## monoclinic (P21/c) ZrO2 with Dy on 18.8% of the cation sites and compensating vacancies on 4.69% of the O sites, stress-free, one quasi-random Zr26Dy6O61 cell
r²SCAN+rVV10 results
effective coordination number of Dy: 6.6
mean bond distance of Dy to its bonded neighbours: 2.291 angstrom
effective coordination number of Zr: 6.4
mean bond distance of Zr to its bonded neighbours: 2.132 angstrom
effective coordination number of O: 3.3
mean bond distance of O to its bonded neighbours: 2.153 angstrom

## monoclinic (P21/c) Hf0.5Zr0.5O2 with Dy on 6.25% of the cation sites and compensating vacancies on 1.56% of the O sites, stress-free, one quasi-random Hf15Zr15Dy2O63 cell
r²SCAN+rVV10 results
effective coordination number of Dy: 6.8
mean bond distance of Dy to its bonded neighbours: 2.276 angstrom
effective coordination number of Hf: 6.6
mean bond distance of Hf to its bonded neighbours: 2.123 angstrom
effective coordination number of Zr: 6.6
mean bond distance of Zr to its bonded neighbours: 2.138 angstrom

## polar orthorhombic (Pca21) Hf0.5Zr0.5O2 with Dy on 12.5% of the cation sites and compensating vacancies on 3.12% of the O sites, zero stress, one Hf14Zr14Dy4O62 special quasirandom structure (SQS)
r²SCAN+rVV10 results
effective coordination number of Dy: 6.8
mean bond distance of Dy to its bonded neighbours: 2.298 angstrom
effective coordination number of Hf: 6.5
mean bond distance of Hf to its bonded neighbours: 2.122 angstrom
effective coordination number of Zr: 6.6
mean bond distance of Zr to its bonded neighbours: 2.143 angstrom